When a Ga atom (bonded to 4 O; 3.57 Å from the defect) at interstitial H (charge +1; as a hydroxyl; nearest metals Zn at 2.6 Å, In at 2.6 Å, In at 2.7 Å, Ga at 3.3 Å and Ga at 3.6 Å) in reduced-density amorphous InGaZnO4 (ρ = 4.75 g cm⁻³) is calculated with LAK on r2SCAN geometries (remark: such values missed their lab check; a learned potential made the glass; includes a lasting rearrangement of the glass; the sign means little, as η is near 1), the ⁷¹Ga quadrupolar coupling constant C_Q is 4.3 MHz.

When a Si substitutional on N (Si_N) in wurtzite gallium mononitride [P6_3mc] (total spin moment of 1 μB in the 0 charge state and 0 μB in the -1 charge state) is calculated with DD-r2SCAN (remark: from an extrapolated curve; such barriers missed their lab check, and real ones can be far lower), the hole capture barrier E_b (classical, CCD, initial charge state q = -1) is 1.25 eV.

We ran ωB97M-V/SMD//B3LYP-D4 with 12 explicit outer waters on the water-solvated [MoO2(C6H7O7)(OH)] complex (octahedral, singlet, ligand bound by 1 alcohol O and 2 carboxyl O, protonated at carboxyl O ×3; ligand, in any protonation state: citrate) and found that its total charge on the outer waters from IAO population analysis is 0.29 e.

When a surface Ir atom (bonded to 9 Ir, and to 2 C of the adsorbate; 0.2 Å above the adsorbate-free surface's top heavy atom; one of 2 alike) beside intact adsorbed pyrrole on uncovered (111) face of iridium (adsorbate coverage of 0.98 per nm²) is calculated with PBEsol ΔSCF on r2SCAN+rVV10 geometries (remark: its lab check passed, but had no case like this), the E_B(Ir 4f7/2) (E_F = 0, calibrated to one experimental line) is 60.71 eV and the ΔE_B(Ir 4f7/2) relative to the substrate line is -0.10 eV.

When a surface O atom (bonded to 2 H and 3 Mg; donating an H bond to Cl, donating an H bond to O; 0.2 Å above the adsorbate-free surface's top heavy atom) beside intact adsorbed TiCl4 on hydroxylated MgO(111) surface with 13.1 bridging OH groups per nm² (adsorbate coverage of 1.09 per nm²) is calculated with r2SCAN on r2SCAN+rVV10 geometries (remark: a bond of the surface opens), the ground-state QTAIM charge of O is -1.44 e and the O Bader charge (core-hole state, incl. hole charge) is -0.93 e.

We ran r2SCAN on a vacancy of Ge next to interstitial H in alpha-quartz GeO2 [P3121] (charge -1) (remark: such values missed their lab check) and found that its initial-state chemical shift of the germanium 2p binding energy, referenced to the perfect lattice, for the atom with the higher value of 2 distinct kinds lying 3.2 Å from the centre of the defect is -0.19 eV, its initial-state O 1s core-level binding energy shift relative to pristine bulk for an atom 3.2 Å from the defect center (3rd highest value among 3 inequivalent site types at that distance) is -0.98 eV, its O 1s BE shift vs. defect-free bulk in the initial-state approximation (single atom 3.2 Å from the defect centre, 2nd highest in value of 3 environments at this distance) is -0.59 eV, its initial-state O 1s ΔBE referenced to the defect-free host (1 atom, distance to defect center 3.2 Å, algebraic maximum over 3 nonequivalent sites at that distance) is -0.49 eV, its initial-state O 1s core-level binding energy shift relative to the pristine crystal for an atom 3.3 Å from the defect center is -0.57 eV and its initial-state Ge 2p core-level binding energy shift relative to the pristine crystal for an atom 3.4 Å from the defect center is -1.03 eV.

When substitutional Cl (Cl_C) in cubic diamond (carbon) (charge +2, spin 1/2, about C3v symmetry, nucleus: C with 4 C at 1.52 to 1.55 Å, 2.28 Å from the atom with the most spin, mean of 3 alike) is calculated with DD-PBE0 on HSE06 geometries, the isotropic ¹³C hyperfine coupling constant is 28.4 MHz, the ¹³C anisotropic hyperfine parameter b (A∥ = a + 2b) is 3.13 MHz and the net spin within the atom's Voronoi cell is 0.027 electrons.

When the etch step (*Si)3SiH + H2O(g) → (*Si)3Si(OH) + H2(g) (H2O replacing H) on Si(111), with one H on each top Si atom (1.15 nm² cell) is calculated with transition-state theory on RPBE//r2SCAN+rVV10 (remark: r2SCAN+rVV10 missed its lab check on barriers), the log10 of the rate in s⁻¹ at which a free site reacts over the barrier with the gas at 1 Torr, 25 °C is -26.2, the log10 of the rate in s⁻¹ at which a free site reacts over the barrier with the gas at 1 Torr, 250 °C is -13.9 and the log10 of the rate in s⁻¹ at which a free site reacts over the barrier with the gas at 1 Torr, 600 °C is -7.1.

We ran r2SCAN ΔSCF on r2SCAN+rVV10 geometries on a Hf atom (in Cl3Hf; bonded to 3 Cl, and to 3 Ru of the surface) of the adsorbed product of the step HfCl4 → HfCl3* + Cl* on uncovered (0001) face of ruthenium (adsorbate coverage of 0.99 per nm²) (remark: its lab check passed, but had no case like this; its calibration, in a metal, may not carry over; the product may have lower forms; less sure for a transition metal in a compound) and found that its E_B(Hf 4f7/2) (E_F = 0, calibrated to one experimental line) is 15.61 eV.

When the gas-phase ligand exchange Ru(C2H5)Cp(CO)2 + Al(CH3)2Cl → RuCpCl(CO)2 + Al(C2H5)(CH3)2 is calculated with ωB97X-D3(BJ), the r(Ru–C) of the reacting bond in the first reactant is 2.13 Å, the Mayer's bond order for the reacting ruthenium-carbon bond in the first-listed reactant is 0.91, the Hirshfeld charge q_Ru in reactant 1 is 0.33 e, the length of the reacting Al–Cl bond in the second reactant is 2.11 Å, the MBO(Al–Cl) for the reacting bond in the second reactant is 1.14 and the Hirshfeld charge on Al in the second reactant is 0.58 e.

We ran ωB97M-V without VV10//ωB97X-D3(BJ) on gaseous Se(NMe2) (name: (dimethylamido)selenium) (remark: not checked against measurements) and found that its α_iso (static, electronic) is 10.2 Å^3.

When the gas-phase reaction [Sc(vinyl)3]2 → 2 Sc(vinyl)3 is calculated with r2SCAN-D4//PBE0-D3(BJ) (remark: not checked against measurements), the 298 K dissociation enthalpy is 172.4 kJ/mol.